First-principles data

| Crystal | Symmetry | Functional | Theoretical maximum solar cell efficiency for a film 100 nm thick [%] |
|---|---|---|---|
| Ba2CuO3 | C2/m, no. 12 | an independent-particle absorption spectrum (r2SCAN+U) | 16.7 |